DFT results

The removal of one surface atom as SiH3(g) on Si(111) terminated with 1 ML H (one per top Si atom) and carrying an extra 3.5 H/nm² (1.15 nm² cell) was studied in r2SCAN+rVV10 (remark: not checked against measurements; a rebuilt layer, which a real surface needn't reach; an upper bound), where its removal energy (at the easiest site found, with any ligands taken from the surface) equals 3.01 eV.

The removal of one surface atom as H2O(g) on rearranged hydroxyl-terminated (OH) hexagonal La$_2$O$_3$(0001) slab after HF adsorption at 3.3 molecules nm⁻² (1.20 nm² cell) was studied in HSE06//r2SCAN+rVV10 (remark: not checked against measurements; a rebuilt layer, which a real surface needn't reach; an upper bound), where its removal energy (at the easiest site found, with any ligands taken from the surface) equals 1.25 eV.

The removal of one surface atom as GeO(g) on Si0.5Ge0.5(100)-(2×1), with one H on each dimer atom, after adsorbing 6.5 O per nm² (1.23 nm² cell) was studied in RPBE//r2SCAN+rVV10 (remark: not checked against measurements; a rebuilt layer, which a real surface needn't reach; an upper bound; one random arrangement of the alloy), where its removal energy (at the easiest site found, with any ligands taken from the surface) equals 4.00 eV.

Within r2SCAN+rVV10, the removal of one surface atom as GeCl(g) on Ge(111), with one H on each top Ge atom, after replacing 4.8 H per nm² by Cl (1.25 nm² cell) (remark: not checked against measurements; an upper bound) is found to have a removal energy (at the easiest site found, with any ligands taken from the surface) of 4.88 eV.

The removal of one surface atom as GaF3(g) on GaN(10$\bar{1}$0) with F singly capping each top Ga and H singly capping each top N, after replacing 1.0 N per nm² with 3 F each (0.99 nm² cell) was studied in r2SCAN+rVV10 (remark: not checked against measurements; a rebuilt layer, which a real surface needn't reach; an upper bound), where its removal energy (at the easiest site found, with any ligands taken from the surface) equals 1.96 eV.

Within RPBE//r2SCAN+rVV10, the removal of one surface atom as IrCl3(g) on initially clean Ir(100) after adsorption of 13.6 Cl atoms per nm² (1.18 nm² cell) (remark: not checked against measurements; a rebuilt layer, which a real surface needn't reach; an upper bound) is found to have a removal energy (at the easiest site found, with any ligands taken from the surface) of 1.75 eV.

The removal of one surface atom as H2O(g) on OH-terminated a-Al$_2$O$_3$ with 0.9 HCl/nm² adsorbed (rearranged structure) (1.11 nm² cell) was studied in r2SCAN+rVV10 (remark: not checked against measurements; a rebuilt layer, which a real surface needn't reach; an upper bound; one patch of a glass that a learned potential made), where its removal energy (at the easiest site found, with any ligands taken from the surface) equals 1.27 eV.

Within r2SCAN+rVV10, the removal of one surface atom as Pd(g) on initially clean Pd(111) after adsorption of 7.6 O atoms per nm² (0.79 nm² cell) (remark: not checked against measurements; a rebuilt layer, which a real surface needn't reach; an upper bound; its electronic state is in doubt; r2SCAN+rVV10's magnetism here may be an artefact) is found to have a removal energy (at the easiest site found, with any ligands taken from the surface) of 5.00 eV.

The removal of one surface atom as NbO2(g) on initially clean Nb(110) after adsorption of 26.1 O atoms per nm² (0.92 nm² cell) was studied in rev-vdW-DF2//r2SCAN+rVV10 (remark: not checked against measurements; a rebuilt layer, which a real surface needn't reach; an upper bound), where its removal energy (at the easiest site found, with any ligands taken from the surface) equals 9.82 eV.

Within HSE06//r2SCAN+rVV10, the removal of one surface atom as H2O(g) on (110) surface of rutile SnO$_2$, bare before adsorption, with 9.3 H per square nanometre (1.29 nm² cell) (remark: not checked against measurements; a rebuilt layer, which a real surface needn't reach; an upper bound; sensitive to the slab's thickness) is found to have a removal energy (at the easiest site found, with any ligands taken from the surface) of 0.55 eV.

Within r2SCAN+rVV10, the removal of one surface atom as GaF3(g) on rearranged form of fluorinated β-Ga2O3(010), with terminal F and bridging F, after replacing 0.7 O per nm² by 2 F each (1.37 nm² cell) (remark: not checked against measurements; a rebuilt layer, which a real surface needn't reach; an upper bound) is found to have a removal energy (at the easiest site found, with any ligands taken from the surface) of 4.44 eV.

Within HSE06//r2SCAN+rVV10, the removal of one surface atom as SiF(g) on H-terminated 4H-SiC(000$\bar{1}$) (one H per top C) with 6.1 H per nm² replaced by F (0.98 nm² cell) (remark: not checked against measurements; a rebuilt layer, which a real surface needn't reach; an upper bound; on the hexagonally stacked one of this polytype's two terraces) is found to have a removal energy (at the easiest site found, with any ligands taken from the surface) of 8.75 eV.